PBEsol predicts that CaCu₂TiS₄ in I222 (at 3 GPa) has a mean atomic volume of 18 Å^3/atom.